formula; symmetry; case; method; remark; result
mercury beryllium sulfide (HgBeS2); I-42d; free carriers (electrons); HSE06 with spin–orbit coupling; -; "S (600 K, doping 1e+18 cm⁻³) -411 uV/K; S (600 K, doping 1e+19 cm⁻³) -221 uV/K; S (600 K, doping 1e+20 cm⁻³) -77 uV/K"
vanadium oxide (V2O5); Fdd2; free carriers (electrons); r2SCAN with spin–orbit coupling; -; "S (900 K, doping 1e+18 cm⁻³) -794 uV/K; S (900 K, doping 1e+19 cm⁻³) -596 uV/K; S (900 K, doping 1e+20 cm⁻³) -397 uV/K; S (900 K, doping 1e+21 cm⁻³) -199 uV/K"
strontium tin sulfide (SrSn3S4); Pm; -; r2SCAN and r2SCAN+rVV10; -; "maximum Pockels coefficient r_max 12.3 pm/V; largest product of the cubed refractive index and the Pockels coefficient 371 pm/V; largest n³r divided by the dielectric constant along the field 10.9 pm/V"
magnesium tin nitride (MgSnN2); I-42d; positive charge carriers (holes); HSE06 with spin–orbit coupling; -; "S (900 K, doping 1e+18 cm⁻³) 812 uV/K; S (900 K, doping 1e+19 cm⁻³) 614 uV/K; S (900 K, doping 1e+20 cm⁻³) 416 uV/K; S (900 K, doping 1e+21 cm⁻³) 223 uV/K"
SI2O6; C2/c; -; r2SCAN+rVV10; -; "E_hull 0.0 meV atom⁻¹; crystal binding energy relative to isolated atoms 3.28 eV per atom; density 4.44 g cm⁻³; formation energy per atom including spin-orbit coupling -0.719 eV per atom"
BaHgGeSe4; Ama2; -; r2SCAN+rVV10 and r2SCAN; signs depend on the cell's orientation; "piezoelectric strain constant d15 -14.2 pC/N; piezoelectric strain constant d24 -5.9 pC/N; piezoelectric strain constant d31 -0.3 pC/N; piezoelectric strain constant d32 -2.8 pC/N; piezoelectric strain constant d33 -1.3 pC/N"
stannite-type Cu2MgSnS4; -; -; r2SCAN meta-GGA; -; "phonon free energy at 50 K 38 meV atom⁻¹; phonon free energy at 100 K 34 meV atom⁻¹; phonon free energy at 200 K 16 meV atom⁻¹; phonon free energy at 298 K -11 meV atom⁻¹; phonon free energy at 600 K -137 meV atom⁻¹; phonon free energy at 1000 K -362 meV atom⁻¹"
Zn3(AsO4)2·8H2O; C2/m; electrons; HSE06 with spin–orbit coupling; -; "S (600 K, doping 1e+18 cm⁻³) -477 uV/K; S (600 K, doping 1e+19 cm⁻³) -282 uV/K; S (600 K, doping 1e+20 cm⁻³) -112 uV/K"